Formula  Space group  Case  Method  Integrated spin density summed over all C sites [electrons]  Integrated spin density summed over all O sites [electrons]  Integrated spin density summed over all Si sites [electrons]
4H-silicon carbide  P6_3mc  O–C defect pair (O_i–C_i), 4H polytype, charge -1, spin 1/2, about Cs symmetry  PBEsol on HSE06 geometries  0.77  0.01  0.22